Calculated properties

α-cristobalite SiO2(101) surface with 4.9 single silanol groups per nm², S atom (in HNiS; bonded to H and Ni; accepting an H bond from O) of the adsorbed product of the step O-Ni(C5H5)* + H2S → O-Ni(SH)* + CpH (earlier: NiCp2 binds at O-H and loses Cp as CpH), coverage 0.61 per nm²
functional: HSE06 ΔSCF on r2SCAN+rVV10 geometries
remark: not checked against measurements; the product may have lower forms
S 2p3/2 XPS peak shift in binding energy, referenced to S with 2 bonded H neighbours in H2S vapour: -1.63 eV

pristine monoclinic HfO2(-111), S atom (in F3S; bonded to 3 F, and to O of the surface) of reacted SF4 (split into F3S (on Hf and O) and F (on Hf)), coverage 0.76 per nm²
functional: r2SCAN ΔSCF on r2SCAN+rVV10 geometries
remark: not checked against measurements; other products may be lower; less sure, as electrons probably drifted into a level that the hole pulls down
S 2p3/2 XPS peak shift in binding energy, referenced to S with 4 bonded F neighbours in SF4 vapour: -2.81 eV
S 2p3/2 core-level shift minus its initial-state part, relative to S bonded to 4 F in gas-phase SF4: -2.24 eV

clean (100) facet of the cubic polymorph of TaN (distorted structure), S atom (bonded to Ta of the surface) of reacted SF4 (split into S (on Ta) and 4 × F (on Ta)), coverage 0.65 per nm²
functional: PBEsol ΔSCF on r2SCAN+rVV10 geometries
remark: not checked against measurements; the thin slab distorts; the surface is metastable, as it has a lower form; the slab is probably too thin, so it may be 0.4 eV off; other products may be lower
work-function-corrected S 2p3/2 binding energy shift vs. S with 4 bonded F neighbours in SF4 vapour (Φ of the adsorbate-free surface added): -12.66 eV